Computed values

Calculations on Li2ClI (#122) (+3% biaxial strain in the (001) plane, other dimensions held) with r²SCAN yield a mean nearest-neighbour distance of 2.542 Å, a shortest Li–X distance (X in the first shell) of 2.448 Å and a d_max from Li to its first coordination shell of 2.448 Å.

Calculations on V2Al (#63) (at 6 GPa) with r²SCAN yield a d_max from V to its first coordination shell of 3.121 Å and a volumetric change of -3.319 %.

With PBEsol, we obtain for IrRhP2S2 (P21) a formation energy from the elements of -0.85 eV atom⁻¹.

With MS2, we obtain for Zr2VAl3 (#166) (+1.2% uniaxial strain along [0001]) a magnetization M of 0.25 μB per atom.

Calculations on In3Al2As3Sb2 (R3m) with PET-OMat-S+D3(BJ) (machine-learned potential) yield a frequency of the lowest Γ-point optical mode (negative values denote imaginary frequencies) of 26.23 1/cm, an orientation-averaged phonon thermal conductivity at 300 K of 4.871 W/m-K, a lattice thermal conductivity perpendicular to the c axis at 300 K of 6.281 W/m-K, a lattice thermal conductivity parallel to c (300 K) of 2.052 W/m-K and an average κ_L at 300 K (isotopically pure) of 4.887 W/m-K.

Calculations on TaMo5 (Cmmm) (+1% biaxial strain in the (001) plane) with rMS-RPBEl yield an electronic density of states near the Fermi level (within about 0.2 eV) of 0.499 states/eV per atom.

Calculations on KVOBr3Cl (P1) (+0.75% biaxial strain in the (001) plane) with optPBE-vdW yield a theoretical smallest valence-to-conduction band gap at the same k-point of 0.809 eV.

Calculations on AlGaSe5 (I-4) with r²SCAN yield a static k value of 23.9.

Calculations on EuAg2Zn2 (#139) (on the lattice of CaAg2Zn2) with LDA+U+SOC yield an electronic density of states near the Fermi level (within about 0.2 eV) of 0.494 states/eV per atom, a maximum atom-resolved spin moment of 6.709 μB and a magnitude of the largest atomic orbital magnetic moment of 0.040 μB.

Calculations on Ba4PbO5 (#79) (+2% biaxial strain in the (001) plane) with r²SCAN yield an out-of-plane strain normal to (001) of -1.386 %.

With LAK, we obtain for GeC (P-6m2) an electronic density of states near the Fermi level (within about 0.2 eV) of 0.329 states/eV per atom, a mean carrier speed at the Fermi energy of 10.45 10⁵ m/s and a relative energy vs. the R3m polymorph of 1419 meV atom⁻¹.

Calculations on titanium dioxide(B) (+1.5% shear strain between [001] and [010]) with PBEsol yield a theoretical smallest valence-to-conduction band gap at the same k-point of 2.996 eV. As measured, unstrained TiO2 (anatase, I41/amd) has a smallest direct gap of 3.5 eV.